DFT results

Ga2SiSe (I-42d), Ga vacancy; HSE06; ε(+/-) − E<sub>v</sub>: 0.47 eV; E<sub>c</sub> − ε(+/-): 1.29 eV; ε(-/2-) − E<sub>v</sub>: 1.59 eV; E<sub>c</sub> − ε(-/2-): 0.16 eV; ε(2-/3-) − E<sub>v</sub>: 1.72 eV; E<sub>c</sub> − ε(2-/3-): 0.04 eV
o-HfO<sub>2</sub> (Pca2<sub>1</sub>), aluminum-aluminum pair (Al<sub>Hf</sub>–Al<sub>Hf</sub>); PBE0 (remark: the host may rearrange around Al_Hf–Al_Hf(0)); ε(0/2-) − E<sub>v</sub>: 2.05 eV
monoclinic GeAs<sub>2</sub>O<sub>4</sub> (P2<sub>1</sub>/c), hydrogen interstitial defect; HSE06 (remark: further charges may be stable); ε(+/-) − E<sub>v</sub>: 2.01 eV; E<sub>c</sub> − ε(+/-): 1.97 eV
SrZr(PO4)2 (P-1), Nb on Zr's site; r²SCAN with HSE06 band edges; ε(+/0) − E<sub>v</sub>: 3.40 eV; E<sub>c</sub> − ε(+/0): 2.70 eV; ε(0/-) − E<sub>v</sub>: 4.69 eV; E<sub>c</sub> − ε(0/-): 1.41 eV